First-principles data

Lu2CdTe4 (Fd-3m) / r²SCAN+rVV10 / theoretical min. direct gap: 0.34 eV